Computed values

manganese dioxide in Pbcn, #60 by a study of an altermagnet's splitting in HSE06 (with r2SCAN+U's k-mesh correction) (remark: from a coarse k-mesh) → HSE06-calculated average altermagnetic (AM) splitting of opposite-spin bands 0.057 eV
SrMnI4 in I4_1/a, #88 by a test of r2SCAN+U+rVV10's magnetic order (no splitting calculated) → HSE06-calculated average altermagnetic (AM) splitting of opposite-spin bands 0.000 eV
NaTiF4 in P21/c by a study of an altermagnet's splitting in HSE06 (with r2SCAN+rVV10's k-mesh correction) → HSE06-calculated average altermagnetic (AM) splitting of opposite-spin bands 0.004 eV
BaAuRuO5 in Imma by a study of an altermagnet's splitting in HSE06 (with r2SCAN's k-mesh correction) → HSE06-calculated average altermagnetic (AM) splitting of opposite-spin bands 0.048 eV
CdNi2F7 in C2/c by a study of an altermagnet's splitting in HSE06 (with r2SCAN+U's k-mesh correction) (remark: from a coarse k-mesh) → HSE06-calculated average altermagnetic (AM) splitting of opposite-spin bands 0.028 eV
Rb2TcNCl5 in Pnma, #62 by a test of r2SCAN+rVV10's magnetic order (no splitting calculated) → HSE06-calculated average altermagnetic (AM) splitting of opposite-spin bands 0.000 eV
Mn2SiN3 in Cc by a study of an altermagnet's splitting in HSE06 (with r2SCAN's k-mesh correction) (remark: from a coarse k-mesh) → HSE06-calculated average altermagnetic (AM) splitting of opposite-spin bands 0.035 eV
Ca2Cu3O4Cl2 in I4/mmm by a test of r2SCAN's magnetic order (no splitting calculated) → HSE06-calculated average altermagnetic (AM) splitting of opposite-spin bands 0.000 eV
Y4MnFe3O12 in P-1, #2 by a test of r2SCAN's magnetic order (no splitting calculated) → HSE06-calculated average altermagnetic (AM) splitting of opposite-spin bands 0.000 eV
Fe(SO4)F in C2/c by a test of r2SCAN's magnetic order (no splitting calculated) → HSE06-calculated average altermagnetic (AM) splitting of opposite-spin bands 0.000 eV
Ni4CrCl10 in C2/m by a test of r2SCAN+U+rVV10's magnetic order (no splitting calculated) → HSE06-calculated average altermagnetic (AM) splitting of opposite-spin bands 0.000 eV
CoRuO4 in I4_1md, #109 by a test of r2SCAN's magnetic order (no splitting calculated) → HSE06-calculated average altermagnetic (AM) splitting of opposite-spin bands 0.000 eV
Cs2ZnMn2S4 in P4_2/nnm, #134 by a study of an altermagnet's splitting in HSE06 (with r2SCAN+rVV10's k-mesh correction) (remark: from a coarse k-mesh) → HSE06-calculated average altermagnetic (AM) splitting of opposite-spin bands 0.080 eV
Co2VO5 in C2/c, #15 by a study of an altermagnet's splitting in HSE06 (with r2SCAN+U's k-mesh correction) (remark: from a coarse k-mesh) → HSE06-calculated average altermagnetic (AM) splitting of opposite-spin bands 0.112 eV
NiMnWO6 in P4_2nm, #102 by a test of r2SCAN+U's magnetic order (no splitting calculated) → HSE06-calculated average altermagnetic (AM) splitting of opposite-spin bands 0.000 eV
AgNiF4 in P2_1/c, #14 by a test of r2SCAN's magnetic order (no splitting calculated) → HSE06-calculated average altermagnetic (AM) splitting of opposite-spin bands 0.000 eV